HSE06@PBE gives the (001) facet of reidite (ZrSiO₄) [I4₁/a, no. 88] (10.6 Å thick film) a theoretical bandgap of 6.12 eV. In experiments on bulk ZrSiO4 (body-centred tetragonal, I41/amd), the band gap is 6.5 eV (approximate).
r²SCAN predicts that Sb at the Sn position in ordered Sn₀.₁₂₅Ge₀.₇₅Si₀.₁₂₅ [P3m1, no. 156] (1 out of 4) has a cell length a of 4.065 Å, a c lattice constant of 13.41 Å, an average nearest-neighbor distance at the 4-coordinate dopant site of 2.636 Å and an atomic volume change ΔΩ/Ω_0 of 0.454 %.
GGA-PBE predicts that the (110) surface of rock-salt TaC [Fm-3m] (9.5 Å film) has a N(E) within ~0.2 eV of E_F of 0.365 states/eV per atom.
PBE+D3(BJ) predicts that Al at the Ge position in ordered Sn₀.₅Ge₀.₅S₂ [I4₁/a, no. 88] (1 out of 10) (remark: doubtful) has a M_tot per cell of 0.413 μ_B and a highest spin magnetic moment among all atomic sites of 0.018 μ_B.
revPBE+D3(BJ) predicts that a sheet of beta-GaS [P63/mmc] (2 layers) has an average electron effective mass of 0.54 m_0.
revPBE predicts that the (112̄0) facet of titanium cobalt copper antimonide (Ti₂CoCuSb₂) [R3m, no. 160] (6.3 Å thick film) has a N(E) within ~0.2 eV of E_F of 0.781 states/eV per atom.
r²SCAN gives a neutral S-on-Ru antisite in pyrite-type RuS2 [Pa-3] (24-atom cell, Ru-rich) an energy of formation of 7.19 eV.
GGA-PBEsol gives the (110) facet of TiCoCuAl intermetallic [P4mm, no. 99] (5.9 Å thick film) a surface energy of 1.86 J/m2.
r²SCAN gives Ag₂InSn intermetallic [P2₁/m, no. 11] a theoretical bandgap of 0.00 eV.
optB88-vdW gives ordered Hg₀.₈Zn₀.₂Te(100) surface [Imm2, no. 44] (9.0 Å thick film) (remark: doubtful: it includes the strain energy of another functional's geometry) a surface energy of 0.27 J/m2.
r²SCAN predicts that Ge at the Al position in Zr₆AlSn intermetallic [Pm3̄, no. 200] (1 out of 4) has a cell length a of 5.581 Å, an average nearest-neighbor distance at the 12-coordinate dopant site of 3.088 Å and an atomic volume change ΔΩ/Ω_0 of -0.494 %.
CHGNet 0.3.0 (machine-learned potential) gives the (10-10) surface of hcp Y [P63/mmc] (12.5 Å film) a surface energy of 0.65 J/m2.